Calculated properties

formula; system; theory; remark; strain-induced energy change ΔE from the zero-stress state [meV per formula unit]; ½(σ_11 + σ_22) in the film plane (positive when tensile) [GPa]
TiO2 in the rutile structure; (100) film at +0.5% biaxial strain, space group Pnnm; r2SCAN+rVV10; not checked against measurements; 1.8; 1.7